First-principles data

Ru3Co4Sc12 [Immm] by DFT (r2SCAN) -> net magnetic moment 0.02 μB per atom
MnK2I6 [P2_1/c] by r2SCAN+rVV10 -> net magnetic moment 0.33 μB per atom
Mn16O31 [Amm2] by r2SCAN+U (remark: the magnetic order is undecided) -> net magnetic moment 0.09 μB per atom
Ni7Mg2CaB2 [R-3m] by DFT (r2SCAN) -> net magnetic moment 0.00 μB per atom
TiV2O7 [C2/m] by DFT (r2SCAN) -> net magnetic moment 0.00 μB per atom
K2SrCaBi2 [P-4m2] by DFT-PBE -> net magnetic moment 0.00 μB per atom
PdSrSi [P2_13] by DFT (r2SCAN) -> net magnetic moment 0.00 μB per atom
lithium orthosilicate [P-43n] by PBE0 -> net magnetic moment 0.00 μB per atom
GaSrGeH [P3m1] by hybrid DFT (HSE06) -> net magnetic moment 0.00 μB per atom
Ti2CaBaN4 [P4/nmm] by DFT (r2SCAN) -> net magnetic moment 0.00 μB per atom
Ni11Ta4 [C2/m] by DFT-PBE -> net magnetic moment 0.00 μB per atom
A15 CoV3 by DFT-PBEsol -> net magnetic moment 0.00 μB per atom